Relaxed structures from a DFT study of the reaction Al-O + HCl → Al-Cl + H-O of one molecule with one Al-O bond in amorphous Al2SiO5

They can include metastable forms, forms that only their symmetry keeps from distorting, and reference structures, such as a clean host or a free molecule. Many lattices were held, and may come from another functional. Learned potentials proposed many of the starting structures, and made any amorphous part.

A cell of the film with the gas or its products, at a minimum along the reaction's path (28 Al, 1 Cl, 1 H, 70 O and 14 Si atoms), relaxed in r2SCAN+rVV10:
114
Lattice="10.8393 -0.0528 -0.0692 -0.0423 11.0346 0.3796 -0.0398 0.3741 11.6081" pbc="T T T"
Al 4.514 9.568 0.371
O 4.183 0.245 0.535
Si 4.443 4.224 0.64
O 2.965 8.843 0.552
O 5.7 5.212 0.73
O 6.997 7.474 0.715
O 0.269 8.724 0.835
O 7.448 0.554 0.852
Al 9.794 9.802 0.866
O 10.231 0.412 0.965
Si 0.454 3.985 1.435
Si 1.703 8.919 1.551
O 0.227 5.507 1.746
O 10.086 2.938 1.784
O 5.451 9.44 1.879
O 1.752 3.249 2.014
Al 6.967 8.599 1.982
O 6.99 2.909 2.05
O 8.625 9.233 2.076
Si 7.239 1.357 2.176
Si 10.144 1.384 2.197
O 4.37 3.85 2.276
O 1.555 10.258 2.432
O 2.02 7.695 2.72
Al 4.491 10.874 2.7
O 3.302 1.183 3.04
O 8.681 1.189 3.04
Al 3.072 2.919 3.048
O 6.062 0.603 3.055
Al 5.999 3.85 3.073
Al 0.623 6.541 3.091
Al 1.861 0.158 3.463
O 0.202 1.03 3.588
O 6.753 5.287 3.599
O 7.248 7.879 3.649
O 10.238 7.437 3.696
Al 8.98 8.538 3.707
O 3.67 9.722 3.824
O 4.78 6.988 3.926
Al 3.346 7.952 3.957
H 8.216 4.674 4.165
O 1.521 5.519 4.178
Si 6.304 6.667 4.302
O 5.543 2.786 4.411
Al 9.325 0.589 4.659
O 3.036 3.496 4.801
Cl 9.256 4.162 4.809
O 9.005 9.874 4.822
Al 6.02 0.908 4.867
Si 1.944 4.704 5.45
O 7.725 1.111 5.576
O 5.45 10.244 5.585
O 2.083 10.847 5.563
Si 4.483 3.079 5.749
O 2.98 8.205 5.697
Al 3.647 9.911 5.718
O 6.751 6.531 5.882
O 4.687 1.442 6.011
O 5.085 4.521 6.189
O 0.862 4.021 6.421
O 2.789 5.673 6.481
O 10.273 11.142 6.463
Al 9.15 9.657 6.664
O 9.317 7.87 6.761
O 7.461 9.42 6.997
Al 1.078 10.696 7.022
Al 7.526 7.63 7.088
Al 6.526 4.943 7.192
Al 2.19 7.481 7.178
Al 7.594 1.669 7.338
O 3.615 2.988 7.3
Al 5.764 9.828 7.311
O 7.137 3.322 7.422
Al 3.685 1.048 7.488
O 1.086 8.971 7.485
O 3.944 10.285 7.519
O 1.906 0.909 7.688
Al 3.701 4.725 7.714
O 0.692 6.544 7.807
O 6.314 0.319 7.85
O 5.788 8.082 7.91
Al 0.737 4.783 8.001
O 7.703 6.101 8.089
Al 10.505 7.943 8.117
O 8.859 1.094 8.398
O 5.14 5.537 8.402
O 3.311 7.408 8.528
O 9.738 9.685 8.475
Si 4.836 7.131 8.835
O 2.319 4.707 8.927
O 0.285 3.116 8.96
Al 1.28 1.637 9.162
O 4.248 1.118 9.256
O 9.68 4.869 9.255
Si 5.75 0.408 9.383
Si 8.633 6.129 9.444
O 9.559 7.398 9.517
Si 9.63 10.927 9.484
O 0.269 0.396 9.732
O 6.621 1.534 10.059
Si 10.149 3.579 10.112
O 2.311 2.377 10.436
O 5.325 7.234 10.369
O 5.447 10.067 10.533
Al 2.187 4.178 10.579
O 7.656 5.887 10.695
O 9.081 2.687 10.785
Al 8.082 1.288 10.923
Al 3.926 1.829 10.909
O 8.828 10.68 10.943
O 0.465 4.192 11.304
O 4.686 3.283 11.383
Si 6.429 6.673 11.42
O 3.024 5.192 11.692

A cell of the film after the reaction (28 Al, 1 Cl, 1 H, 70 O and 14 Si atoms), relaxed in r2SCAN+rVV10:
114
Lattice="10.8393 -0.0528 -0.0692 -0.0423 11.0346 0.3796 -0.0398 0.3741 11.6081" pbc="T T T"
Al 4.518 9.519 0.389
O 4.149 0.184 0.533
O 2.982 8.754 0.451
Si 4.5 4.169 0.64
O 10.213 0.404 0.75
O 5.77 5.136 0.651
O 7.326 0.646 0.759
O 6.991 7.445 0.762
O 0.264 8.682 0.761
Al 9.781 9.755 0.77
Si 0.471 4.005 1.449
Si 1.715 8.895 1.442
O 10.138 2.891 1.711
O 0.191 5.512 1.791
O 5.447 9.425 1.907
Si 10.188 1.32 2.028
O 1.793 3.321 2.032
Al 6.975 8.595 2.001
O 8.622 9.271 2.033
Si 7.287 1.346 2.168
O 7.078 2.908 2.173
O 1.611 10.288 2.236
O 4.422 3.871 2.285
O 2.02 7.723 2.67
Al 4.535 10.888 2.675
O 8.767 1.038 2.883
O 3.368 1.216 2.999
O 6.091 0.609 3.054
Al 3.111 2.955 3.066
Al 6.052 3.882 3.124
Al 0.609 6.602 3.085
O 0.337 0.927 3.355
O 6.711 5.355 3.606
O 10.262 7.55 3.679
O 7.278 7.948 3.684
Al 8.995 8.643 3.704
Al 1.968 11.088 3.727
O 3.566 9.791 3.783
O 4.797 7.117 3.935
Al 3.314 7.984 3.939
O 1.506 5.634 4.218
Si 6.31 6.721 4.307
O 5.466 2.811 4.421
Al 9.794 0.686 4.506
Al 5.816 0.967 4.839
O 3 3.572 4.821
O 9.076 10.025 4.776
Cl 9.539 2.855 4.972
H 7.847 2.076 5.423
Si 1.935 4.799 5.477
O 2.055 10.874 5.511
O 5.36 10.281 5.552
O 2.944 8.246 5.676
Al 3.587 9.942 5.728
O 7.324 1.315 5.806
Si 4.42 3.133 5.776
O 4.463 1.464 5.943
O 6.724 6.592 5.902
O 5.085 4.553 6.195
O 0.874 4.132 6.465
O 2.823 5.746 6.496
O 10.36 11.147 6.453
Al 9.131 9.77 6.597
O 9.312 7.965 6.702
O 7.427 9.502 6.887
Al 1.135 10.726 7.027
Al 7.536 7.714 7.058
Al 6.5 5.043 7.204
Al 2.198 7.528 7.191
Al 5.728 9.86 7.268
O 3.663 3.038 7.381
Al 3.68 1.073 7.525
O 1.121 9.025 7.518
O 3.892 10.3 7.521
O 7.12 3.459 7.567
O 1.913 0.963 7.694
Al 7.404 1.773 7.673
Al 3.689 4.788 7.749
O 0.684 6.62 7.783
O 6.19 0.311 7.856
O 5.809 8.158 7.936
Al 0.688 4.868 8.035
O 7.724 6.197 8.078
Al 10.5 8.027 8.067
O 8.873 1.132 8.345
O 5.136 5.613 8.408
O 9.686 9.726 8.415
O 3.326 7.481 8.543
O 2.29 4.778 8.94
Si 4.849 7.202 8.854
O 0.274 3.151 8.972
Al 1.243 1.67 9.154
O 9.743 4.952 9.221
O 4.232 1.1 9.328
Si 5.732 0.398 9.42
Si 8.671 6.21 9.415
Si 9.609 10.952 9.433
O 9.595 7.477 9.495
O 0.252 0.396 9.689
O 6.75 1.558 9.832
Si 10.148 3.646 10.109
O 2.274 2.406 10.442
O 5.358 7.279 10.384
Al 2.175 4.212 10.574
O 5.526 10.085 10.615
O 9.043 2.772 10.748
O 7.718 5.942 10.676
Al 8.114 1.319 10.897
O 8.786 10.675 10.876
Al 3.841 1.8 10.962
O 0.469 4.255 11.306
Si 6.461 6.669 11.414
O 4.718 3.177 11.455
O 3.099 5.158 11.665

A cell of the film with the gas or its products, at a minimum along the reaction's path (28 Al, 1 Cl, 1 H, 70 O and 14 Si atoms), relaxed in r2SCAN+rVV10:
114
Lattice="11.0831 -0.0884 0.2983 -0.0924 10.9986 0.2826 0.3009 0.2823 11.0026" pbc="T T T"
O 2.945 7.505 0.783
Si 1.619 8.448 0.752
O 4.683 0.011 0.93
O 0.116 1.438 0.961
Si 4.105 6.374 0.975
O 0.303 7.668 1.241
Al 6.724 7.71 1.27
O 8.837 10.668 1.349
Al 9.527 1.301 1.389
Al 1.705 1.773 1.383
O 9.473 4.887 1.743
O 1.89 9.716 1.706
O 5.365 6.884 1.827
O 7.12 3.27 1.852
O 3.398 5.233 1.87
Al 9.834 6.801 1.87
O 8.383 7.85 1.854
O 6.476 9.338 2.08
O 1.801 3.363 2.258
O 4.448 2.767 2.454
Al 8.224 9.509 2.452
Si 5.374 10.488 2.539
Si 3.337 3.865 2.685
O 6.395 0.669 2.814
Al 6.056 2.349 2.915
Al 8.517 3.862 2.857
H 1.785 5.867 2.854
O 2.074 0.849 2.977
O 9.152 2.095 2.962
O 0.963 5.665 3.342
Al 2.556 10.065 3.275
Al 0.67 3.967 3.529
O 4.261 9.932 3.504
O 9.774 6.68 3.644
O 7.668 5.048 3.862
O 8.689 9.906 4.042
Cl 2.487 7.678 4.083
Al 0.196 7.149 4.209
O 9.971 3.995 4.294
O 3.176 4.197 4.253
O 0.644 2.448 4.371
Si 1.399 0.862 4.547
Al 9.953 2.072 4.562
O 6.567 2.799 4.579
O 10.781 0.307 4.79
O 11.003 8.758 4.758
Al 9.108 5.571 4.925
Si 9.924 9.841 5.032
O 2.029 10.297 5.019
Al 6.58 4.633 5.211
O 5.294 6.088 5.183
Al 3.92 4.944 5.605
Al 7.071 1.601 5.807
O 6.861 8.207 5.803
O 8.865 1.922 5.951
O 10.445 6.327 5.952
O 6.761 10.903 5.953
O 1.867 1.307 6.08
Si 5.463 7.413 6.211
O 4.227 8.405 6.158
Al 2.601 9.016 6.201
O 7.912 5.156 6.281
O 5.209 3.983 6.367
Si 7.401 9.565 6.503
O 9.135 9.717 6.529
O 2.669 5.303 6.664
O 1.223 8.078 6.932
O 6.629 2.127 7.412
Si 1.124 1.218 7.493
Al 10.692 6.978 7.575
Al 9.223 2.214 7.673
O 5.598 6.814 7.708
Si 5.66 3.364 7.848
O 2.68 9.892 7.801
O 11.081 2.336 7.896
O 0.472 5.674 8.04
O 0.216 10.792 7.958
Al 8.045 5.161 8.088
Si 2.117 5.51 8.13
O 7.38 9.416 8.113
O 9.286 3.867 8.225
O 8.943 6.644 8.417
Al 1.105 9.184 8.392
Al 9.555 10.104 8.409
O 8.975 0.742 8.554
O 4.269 3.045 8.599
O 6.556 4.425 8.618
O 2.105 1.443 8.733
O 10.486 8.414 8.708
Al 11.014 3.92 8.861
O 1.938 4.001 8.89
O 2.877 6.661 8.902
Al 4.589 6.996 9.118
Al 3.488 9.977 9.335
O 4.425 0.432 9.434
Si 2.91 2.702 9.395
O 4.809 8.786 9.462
Al 6.508 9.274 9.6
Al 9.038 7.841 9.827
O 1.914 9.29 10.123
O 9.092 9.664 10.092
Al 8.617 0.298 10.341
Si 5.529 0.843 10.516
O 10.766 4.179 10.545
O 7.275 7.967 10.51
O 6.748 10.844 10.451
O 6.09 2.333 10.569
O 8.166 4.79 10.595
O 4.912 6.118 10.56
O 8.78 2.04 10.973
O 2.979 2.47 10.969
O 9.877 6.775 10.977
Al 7.462 3.258 11.086
Si 9.645 5.15 11.098

A cell of the film after the reaction (28 Al, 1 Cl, 1 H, 70 O and 14 Si atoms), relaxed in r2SCAN+rVV10:
114
Lattice="11.0831 -0.0884 0.2983 -0.0924 10.9986 0.2826 0.3009 0.2823 11.0026" pbc="T T T"
O 2.957 7.514 0.781
Si 1.624 8.448 0.75
O 4.683 0.005 0.925
O 0.11 1.455 0.977
Si 4.107 6.374 0.976
O 0.314 7.657 1.239
Al 6.728 7.707 1.274
Al 9.521 1.302 1.394
Al 1.706 1.776 1.383
O 8.84 10.667 1.351
O 9.481 4.879 1.744
O 1.886 9.719 1.702
O 7.113 3.276 1.85
O 5.37 6.877 1.828
O 3.394 5.237 1.871
Al 9.841 6.8 1.869
O 8.387 7.848 1.86
O 6.476 9.335 2.081
O 1.804 3.366 2.26
O 4.445 2.755 2.411
Al 8.224 9.508 2.455
Si 5.375 10.488 2.536
Si 3.348 3.861 2.677
O 6.395 0.671 2.807
Al 6.047 2.35 2.907
Al 8.508 3.863 2.856
H 1.808 5.854 2.91
O 2.073 0.849 2.974
O 9.136 2.091 2.966
Al 2.555 10.065 3.272
O 0.986 5.649 3.398
Al 0.645 3.957 3.507
O 4.261 9.938 3.503
O 9.79 6.668 3.64
O 7.665 5.054 3.86
O 8.685 9.901 4.047
Cl 2.491 7.69 4.073
O 3.239 4.177 4.248
Al 0.2 7.146 4.221
O 9.958 3.991 4.289
O 0.634 2.446 4.361
Si 1.394 0.863 4.542
Al 9.943 2.065 4.562
O 6.553 2.802 4.575
O 10.776 0.304 4.788
O 10.999 8.754 4.761
Al 9.106 5.572 4.924
Si 9.921 9.838 5.035
O 2.024 10.298 5.017
Al 6.578 4.636 5.21
O 5.298 6.094 5.185
Al 3.93 4.946 5.608
Al 7.062 1.607 5.805
O 6.861 8.212 5.806
O 8.857 1.922 5.952
O 10.433 6.332 5.957
O 6.757 10.907 5.955
O 1.86 1.311 6.074
Si 5.464 7.417 6.215
O 4.225 8.404 6.162
Al 2.6 9.019 6.2
O 7.912 5.154 6.281
O 5.218 3.995 6.38
Si 7.399 9.57 6.506
O 9.133 9.72 6.532
O 2.662 5.305 6.649
O 1.22 8.08 6.929
O 6.627 2.129 7.414
Si 1.121 1.219 7.488
Al 10.687 6.98 7.578
Al 9.218 2.214 7.674
O 5.602 6.815 7.71
O 2.679 9.894 7.799
O 11.077 2.335 7.893
Si 5.663 3.367 7.856
O 0.471 5.675 8.034
O 0.214 10.793 7.956
Al 8.045 5.163 8.088
Si 2.117 5.511 8.119
O 7.38 9.421 8.116
O 9.285 3.868 8.225
O 8.941 6.646 8.421
Al 1.104 9.185 8.39
Al 9.554 10.105 8.411
O 8.975 0.743 8.558
O 4.269 3.05 8.602
O 6.562 4.423 8.63
O 2.106 1.443 8.725
O 10.486 8.415 8.711
Al 11.015 3.92 8.856
O 1.937 4.001 8.878
O 2.88 6.658 8.892
Al 4.59 6.994 9.119
Al 3.489 9.976 9.332
O 4.425 0.432 9.429
Si 2.907 2.703 9.389
O 4.809 8.785 9.461
Al 6.508 9.272 9.602
Al 9.039 7.841 9.831
O 1.915 9.289 10.121
O 9.093 9.665 10.095
Al 8.617 0.298 10.344
Si 5.529 0.842 10.513
O 10.77 4.179 10.54
O 7.277 7.967 10.513
O 6.748 10.842 10.451
O 6.09 2.332 10.564
O 8.169 4.791 10.599
O 4.911 6.116 10.56
O 8.775 2.04 10.977
O 2.969 2.471 10.963
O 9.879 6.773 10.98
Al 7.458 3.261 11.084
Si 9.65 5.147 11.099

A cell of the film after the reaction (28 Al, 1 Cl, 1 H, 70 O and 14 Si atoms), relaxed in r2SCAN+rVV10:
114
Lattice="10.8917 -0.079 0.1171 -0.082 11.3773 -0.0126 0.1169 -0.006 10.499" pbc="T T T"
Al 3.277 8.413 0.032
Si 7.935 9.794 0.149
Al 9.365 3.177 0.179
O 3.965 3.895 0.197
O 6.197 6.348 0.446
O 1.809 6.256 0.532
O 0.485 0.019 0.641
O 1.67 8.879 0.583
Al 0.298 7.62 0.691
O 8.27 8.251 0.71
O 10.839 2.534 0.826
Al 3.932 2.261 0.989
O 5.011 0.592 1.102
O 2.196 1.966 1.266
O 8.561 4.056 1.409
O 4.003 7.526 1.375
Si 0.812 10.092 1.405
O 7.12 10.583 1.355
O 10.406 9.001 1.639
O 7.247 1.921 1.83
Si 6.429 0.538 1.925
Al 2.945 6.147 1.87
Si 0.933 2.722 2.029
O 10.308 6.585 2.072
Al 5.495 6.695 2.075
O 4.396 5.239 2.23
Al 9.009 7.886 2.316
O 1.182 4.263 2.447
Si 7.717 3.358 2.596
O 1.732 10.279 2.69
O 4.279 2.473 2.75
O 7.024 7.4 2.796
O 6.476 4.241 3.097
Al 0.478 5.752 3.085
O 0.268 1.82 3.153
O 2.078 6.627 3.313
O 6.038 0.371 3.501
Al 4.778 4.027 3.557
O 8.659 2.993 3.843
O 9.079 8.569 3.886
O 4.96 6.947 4.016
Al 4.423 1.328 4.157
Al 9.699 1.693 4.162
Si 6.367 7.705 4.277
Al 2.181 10.039 4.303
O 8.667 0.288 4.506
O 5.985 9.298 4.486
O 3.597 11.145 4.633
Al 7.038 10.803 4.68
O 3.505 4.829 4.755
O 10.67 5.669 4.752
Al 3.224 6.711 4.84
O 2.456 2.155 4.941
O 5.111 2.747 5.053
O 3.181 8.712 5.085
O 0.693 10.237 5.229
Si 8.751 8.315 5.425
O 7.41 7.336 5.463
Al 4.6 9.95 5.559
O 10.543 1.356 5.732
Al 2.831 3.651 5.855
Si 1.227 1.731 5.955
Si 0.106 6.546 5.98
O 8.229 9.768 5.964
O 5.895 11.306 5.968
O 1.708 6.863 6.099
Al 9.337 11.215 6.124
O 10.009 7.767 6.253
Al 5.482 3.458 6.596
O 4.076 6.785 6.601
O 1.213 3.242 6.698
O 6.051 5.075 6.748
Si 0.915 10.447 6.836
O 1.79 0.527 6.86
Al 2.946 8.158 7.085
O 4.463 9.297 7.205
O 3.844 3.47 7.3
O 10.531 5.518 7.323
Al 6.664 0.599 7.416
O 8.396 0.66 7.371
O 1.667 9.245 7.488
O 10.329 10.698 7.545
O 6.449 2.36 7.625
Si 5.227 6.178 7.572
O 8.431 4.015 7.723
O 6.02 7.387 8.343
Si 9.379 5.185 8.377
Al 0.745 3.404 8.454
O 1.895 5.038 8.621
Al 5.634 9.22 8.554
Si 7.518 3.086 8.682
O 5.893 11.078 8.682
Al 9.537 0.557 8.777
O 10.927 1.627 8.924
O 4.586 5.389 8.885
Al 3.361 3.995 9
O 8.518 6.317 9.037
O 2.907 7.516 8.979
H 3.71 1.786 9.074
O 2.141 2.726 9.302
O 10.262 4.227 9.432
Si 1.703 6.446 9.379
O 7.196 9.072 9.435
Cl 2.541 11.117 9.365
O 0.264 7.14 9.494
O 8.485 2.091 9.566
O 4.468 1.699 9.681
O 6.72 3.885 9.775
Al 7.352 7.294 9.815
Al 4.672 11.307 9.937
O 9.06 10.797 10.001
O 4.649 9.484 10.052
Al 1.215 1.414 10.239
Al 5.492 4.897 10.366

A cell of the film with the gas or its products, at a minimum along the reaction's path (28 Al, 1 Cl, 1 H, 70 O and 14 Si atoms), relaxed in r2SCAN+rVV10:
114
Lattice="10.8917 -0.079 0.1171 -0.082 11.3773 -0.0126 0.1169 -0.006 10.499" pbc="T T T"
Al 3.231 8.397 0.045
Al 5.395 4.792 0.059
Al 9.364 3.21 0.235
Si 7.972 9.805 0.18
O 0.554 0.083 0.447
O 6.247 6.352 0.443
O 2.092 6.874 0.408
O 1.705 9.18 0.418
Al 0.401 7.826 0.606
H 0.809 4.91 0.657
O 8.353 8.264 0.702
O 5.268 0.758 0.932
O 10.826 2.561 0.886
Cl 2.003 4.492 0.946
Al 3.77 1.981 1.079
Si 0.864 10.256 1.354
O 7.232 10.6 1.423
O 8.647 4.142 1.499
O 4.142 7.729 1.481
O 2.068 1.96 1.64
O 10.477 9.118 1.626
Si 6.583 0.607 1.898
O 7.451 1.955 1.925
O 4.466 5.247 1.947
Al 3.046 6.357 1.852
O 10.508 6.655 1.997
Al 5.601 6.762 2.038
Si 0.664 2.533 2.253
Al 9.153 7.942 2.306
Si 7.784 3.441 2.667
O 1.754 10.364 2.675
O 4.332 2.413 2.762
O 7.093 7.443 2.808
O 6.463 4.289 3.029
O 0.566 3.955 3.054
O 10.797 1.323 3.189
Al 0.441 5.711 3.171
O 2.123 6.523 3.318
O 6.093 0.366 3.449
Al 4.787 4.009 3.488
O 9.188 8.566 3.909
O 8.608 3.136 4.01
O 5.015 6.902 3.989
Al 4.616 1.304 4.162
Al 9.589 1.774 4.299
Si 6.41 7.704 4.281
Al 2.21 10.134 4.293
O 6.004 9.299 4.488
O 3.649 11.197 4.624
O 8.583 0.394 4.659
O 3.555 4.812 4.695
Al 7.053 10.802 4.706
O 10.585 5.978 4.768
Al 3.28 6.707 4.859
O 2.334 2.199 4.951
O 5.186 2.765 5.049
O 3.211 8.748 5.055
O 0.801 10.358 5.301
Si 8.795 8.347 5.443
O 7.461 7.355 5.464
Al 4.63 9.978 5.527
O 10.507 1.447 5.83
Al 2.824 3.667 5.823
O 5.981 -0.005 5.967
Si 0.105 6.692 6.045
O 8.229 9.795 5.957
Si 1.187 1.823 6.054
O 1.719 6.977 6.134
Al 9.309 11.261 6.214
O 10.02 7.909 6.391
Al 5.509 3.499 6.6
O 4.095 6.775 6.607
O 1.215 3.356 6.742
O 6.059 5.103 6.878
Si 0.986 10.579 6.911
O 1.802 0.678 7.019
Al 2.991 8.255 7.037
O 4.545 9.316 7.146
O 3.859 3.503 7.262
O 10.561 5.583 7.339
Al 6.634 0.651 7.445
O 8.366 0.651 7.48
O 1.84 9.455 7.58
O 10.364 10.754 7.579
O 6.442 2.418 7.699
O 8.502 4.031 7.732
Si 5.182 6.182 7.687
Si 9.399 5.245 8.39
O 5.969 7.422 8.413
Al 0.731 3.477 8.489
O 1.959 5.128 8.649
Al 5.582 9.269 8.578
Si 7.562 3.148 8.716
O 5.736 11.199 8.69
Al 9.586 0.617 8.848
O 3.005 7.625 8.813
O 10.954 1.712 8.949
Al 3.436 3.92 8.986
O 4.577 5.369 9.042
O 8.536 6.415 8.978
Si 1.799 6.608 9.236
O 2.118 2.843 9.341
O 0.328 7.21 9.449
O 10.271 4.318 9.499
O 7.101 9.13 9.538
O 8.502 2.13 9.611
O 6.874 4.03 9.817
Al 7.337 7.313 9.805
O 4.481 9.552 9.976
O 9.075 10.794 9.995
Al 4.571 11.294 10
O 3.23 0.813 10.248
Al 1.435 1.474 10.264
O 4.386 3.363 10.507

A cell of the film with the gas or its products, at a minimum along the reaction's path (28 Al, 1 Cl, 1 H, 70 O and 14 Si atoms), relaxed in r2SCAN+rVV10:
114
Lattice="10.8917 -0.079 0.1171 -0.082 11.3773 -0.0126 0.1169 -0.006 10.499" pbc="T T T"
Al 9.382 3.246 0.242
Si 7.978 9.815 0.181
O 0.569 11.357 0.335
O 6.274 6.379 0.421
O 1.637 6.62 0.436
O 1.651 8.997 0.486
H 1.327 5.663 0.592
Al 0.169 7.827 0.552
O 8.371 8.256 0.668
O 10.831 2.518 0.847
O 5.286 0.749 0.96
Al 3.785 2.01 1.065
Cl 2.305 4.358 1.08
O 4.012 7.577 1.327
Si 0.859 10.198 1.351
O 7.229 10.574 1.445
O 8.661 4.124 1.538
O 2.059 1.87 1.617
O 10.401 9.162 1.633
Si 6.596 0.597 1.927
Al 3.057 6.189 1.885
O 7.495 1.923 1.955
O 4.624 5.246 2.025
O 10.352 6.681 2.014
Al 5.587 6.791 1.992
Si 0.669 2.522 2.211
Al 9.05 7.964 2.346
Si 7.836 3.4 2.722
O 1.753 10.315 2.668
O 4.328 2.433 2.762
O 7.052 7.503 2.787
O 0.533 3.947 3.004
Al 0.375 5.699 3.12
O 10.831 1.291 3.157
O 6.536 4.222 3.161
O 2.09 6.506 3.303
O 6.086 0.382 3.475
Al 4.836 4.01 3.51
O 9.103 8.635 3.93
O 8.69 3.091 4.042
O 4.961 6.976 3.961
Al 4.565 1.322 4.166
Al 9.646 1.714 4.296
Si 6.365 7.741 4.272
Al 2.197 10.121 4.297
O 5.983 9.332 4.501
O 3.632 11.192 4.62
O 8.612 0.353 4.667
O 3.568 4.831 4.707
O 10.559 5.993 4.734
Al 7.043 10.822 4.728
Al 3.242 6.712 4.852
O 2.374 2.183 4.972
O 5.149 2.761 5.083
O 3.197 8.751 5.081
O 0.801 10.317 5.326
O 7.41 7.361 5.451
Si 8.74 8.363 5.465
Al 4.615 10.001 5.55
O 10.553 1.403 5.827
Al 2.851 3.667 5.834
O 5.971 0.006 5.992
Si 0.076 6.696 6.011
O 8.186 9.796 6.026
Si 1.221 1.807 6.078
O 1.691 6.988 6.133
Al 9.316 11.242 6.237
O 9.982 7.903 6.375
Al 5.509 3.507 6.622
O 4.059 6.78 6.645
O 1.239 3.341 6.752
O 6.052 5.119 6.881
Si 0.99 10.559 6.934
O 1.833 0.644 7.025
Al 2.98 8.255 7.04
O 4.52 9.328 7.17
O 3.864 3.532 7.291
O 10.558 5.579 7.304
Al 6.655 0.667 7.452
O 8.388 0.679 7.482
O 1.832 9.432 7.624
O 10.369 10.741 7.603
O 6.446 2.428 7.721
O 8.525 4 7.664
Si 5.173 6.187 7.699
Si 9.382 5.231 8.338
O 5.954 7.444 8.408
Al 0.755 3.491 8.509
O 1.895 5.139 8.647
Al 5.596 9.29 8.574
Si 7.605 3.15 8.695
O 5.773 11.2 8.696
O 0.099 1.79 8.806
Al 9.604 0.64 8.859
O 8.511 6.413 8.894
O 2.927 7.585 8.916
Al 3.467 3.921 9.032
O 4.586 5.382 9.066
Si 1.622 6.63 9.149
O 0.2 7.35 9.315
O 2.141 2.859 9.367
O 10.251 4.336 9.475
O 7.112 9.141 9.531
O 8.532 2.142 9.611
O 6.996 4.112 9.78
Al 7.353 7.321 9.766
O 4.489 9.579 9.982
O 9.069 10.825 10.012
Al 4.616 11.328 10.005
O 3.273 0.834 10.215
Al 1.465 1.454 10.256
O 4.562 3.286 10.425
Al 5.592 4.774 10.532
Al 3.337 8.436 10.493

A cell of the film after the reaction (28 Al, 1 Cl, 1 H, 70 O and 14 Si atoms), relaxed in r2SCAN+rVV10:
114
Lattice="10.8917 -0.079 0.1171 -0.082 11.3773 -0.0126 0.1169 -0.006 10.499" pbc="T T T"
O 4.134 3.578 0.063
Al 5.352 4.9 0.139
Al 3.336 8.57 0.059
Si 8.075 9.911 0.076
O 0.875 11.21 0.235
Al 9.123 3.116 0.337
O 2.185 6.092 0.361
H 1.834 5.183 0.531
O 6.334 6.416 0.459
Al 0.146 7.726 0.701
O 8.376 8.374 0.653
O 1.709 8.72 0.7
O 5.228 1.01 0.842
O 10.552 2.233 0.79
Al 3.649 2.17 1.053
O 7.179 10.752 1.149
O 4.182 7.727 1.321
Si 0.933 10.129 1.391
O 1.919 1.912 1.532
O 7.567 2.103 1.605
Si 6.598 0.755 1.7
O 10.448 9.132 1.66
O 8.903 4.145 1.882
O 4.541 5.368 2.009
Al 3.042 6.465 2.032
O 10.164 6.578 1.975
Al 5.639 6.877 2.043
Si 0.397 1.974 2.088
Al 9.007 8.016 2.347
Cl 1.69 4.689 2.534
O 1.894 10.329 2.654
O 4.12 2.564 2.769
Si 7.757 3.299 2.797
O 7.171 7.588 2.761
O 10.653 0.6 2.904
Al 10.318 4.865 2.901
O 6.5 4.239 3.021
O 6.236 0.541 3.233
O 10.747 2.989 3.312
O 2.534 7.27 3.442
Al 4.815 4.078 3.511
O 9.177 8.671 3.926
O 5.197 7.071 4.018
O 8.335 2.63 4.104
Al 9.742 1.551 4.153
Al 3.935 1.667 4.324
Si 6.589 7.86 4.294
Al 2.277 9.997 4.287
O 6.162 9.453 4.515
Al 6.994 11.103 4.488
O 10.144 5.329 4.555
O 3.632 11.281 4.606
O 8.727 0.126 4.684
O 3.778 4.96 4.724
Al 3.494 6.818 4.833
O 2.401 2.447 4.996
O 5.139 2.788 5.04
O 3.329 8.859 5.293
O 0.902 10.242 5.337
O 7.597 7.34 5.436
Si 9.018 8.247 5.468
Al 4.737 10.159 5.532
O 10.687 1.334 5.677
O 1.623 5.819 5.699
Si 10.885 5.951 5.832
O 6.076 0.109 5.917
Al 2.541 4.236 5.89
O 10.35 7.48 5.992
Si 1.262 1.888 6.074
Al 9.398 11.089 6.232
O 8.65 9.507 6.364
Al 5.333 3.589 6.574
O 3.969 6.893 6.731
O 1.129 3.346 6.811
O 1.979 0.701 6.92
O 5.948 5.192 6.865
Si 1.113 10.615 6.906
Al 3.252 8.51 7.19
O 4.726 9.51 7.188
O 3.695 3.676 7.259
O 10.424 5.316 7.285
O 8.462 0.676 7.394
Al 6.731 0.769 7.376
O 10.532 10.842 7.614
O 6.309 2.494 7.725
Si 5.149 6.263 7.743
O 1.938 9.508 7.678
O 8.26 4.114 7.777
Si 9.279 5.216 8.406
Al 0.612 3.583 8.53
O 1.925 5.246 8.451
O 5.931 7.521 8.461
Al 5.712 9.45 8.617
O 5.954 -0.033 8.697
O 0.17 1.8 8.744
Al 9.656 0.671 8.767
Si 7.421 3.174 8.771
O 8.557 6.503 8.943
Al 3.337 4.042 9.011
O 3.021 7.694 9.006
O 4.581 5.442 9.079
Si 1.826 6.6 9.267
O 7.247 9.217 9.413
O 8.449 2.113 9.509
O 10.075 4.286 9.578
O 0.367 7.166 9.555
O 1.908 3.203 9.652
Al 7.369 7.4 9.787
Al 4.692 0.171 9.9
O 4.488 9.786 9.95
O 3.277 1.114 10.005
O 6.867 3.971 10.037
O 9.264 10.867 9.98
Al 1.444 1.475 10.135
